Calculated properties

Task: estimate the optB88-vdW result for orthorhombic Sc2Si in Cmcm, no. 63 (same cell size and shape as Y2Si).
Answer: electronic DOS in a window of about ±0.2 eV centered on the Fermi energy 0.850 states/eV per atom

Task: estimate the HSE06 result for monoclinic Sr6In2GaSi3 in C2, no. 5.
Answer: ΔH_f -0.5 eV atom⁻¹

Q: What does HSE06 give for gamma-Si3N4 in Fd-3m?
A: The theoretical lowest direct bandgap is 4.827 eV.
Experimentally, it has a band gap of 5.05 eV (γ, spinel).

Task: estimate the r2SCAN result for rhombohedral BeCdZn2Se4 in R3m, no. 160.
Answer: ΔH_f -0.8 eV atom⁻¹

Q: What does HSE06 give for cubic Ag3SO4F in P-43m, no. 215 (under 8 GPa pressure) (remark: without LO-TO splitting)?
A: The highest optical phonon frequency at Γ is 1125 cm^-1.

Task: estimate the PBEsol+DMFT result for rhombohedral Ti2InN in R-3m, no. 166 (same cell size and shape as Hf2InN).
Answer: long-time d-shell moment in the paramagnet (maximum over sites) 0.166 μB, maximum instantaneous local moment of a d shell 1.568 μB and m*/m_band 1.255

Q: What does PBEsol give for monoclinic BaSr3CaO5 in Cm, no. 8?
A: The ΔH_f is -2.8 eV atom⁻¹.

Task: estimate the r2SCAN+D3(BJ)+SOC result for NbPt2 in Immm.
Answer: electronic DOS in a window of about ±0.2 eV centered on the Fermi energy 0.518 states/eV per atom and mean carrier speed at the Fermi energy 6.228 10⁵ m/s

Task: estimate the GFN1-xTB (tight binding) result for 4H-metallic silver (biaxially strained by +1% in the (0001) plane).
Answer: strain-induced change in total energy 1.349 meV per atom and average in-plane stress (tensile positive) 1.181 GPa

Q: What does LDA give for rhombohedral In2Ga3As2Sb3 in R3m, no. 160?
A: The theoretical E_gap is 0.0 eV.

Task: estimate the r2SCAN+D3(BJ) result for tetragonal SrMgZnIn2 in I-4m2, no. 119.
Answer: electronic DOS in a window of about ±0.2 eV centered on the Fermi energy 0.426 states/eV per atom

Q: What does HSE06 give for trigonal Cd5MgS5Se in P3m1, no. 156?
A: The theoretical E_gap is 2.4 eV.

Task: estimate the r2SCAN result for tetragonal K2MoOBr5 in I4mm, no. 107.
Answer: frequency of the lowest Γ-point optical mode (negative values denote imaginary frequencies) -33.68 cm^-1

Q: What does HSE06 give for monoclinic ordered PbSe0.8Te0.2 in C2/m, no. 12 (under uniaxial strain of -0.75% in the [001] direction)?
A: The longest Te bond length in the first coordination shell is 3.214 Å and the mean transverse strain ε_trans is 0.256 %.

Q: What does PBEsol+DMFT give for orthorhombic Ni5Sn in Cmmm, no. 65?
A: The long-time d-shell moment in the paramagnet (maximum over sites) is 0.190 μB, the maximum instantaneous local moment of a d shell is 1.013 μB and the m*/m_band is 1.812.

Q: What does PBEsol give for monoclinic Sc2InAlN4 in Pm, no. 6?
A: The frequency of the lowest Γ-point optical mode (negative values denote imaginary frequencies) is 113.3 cm^-1, the average high-frequency dielectric constant is 6.461 and the mean long-wavelength refractive index is 2.542.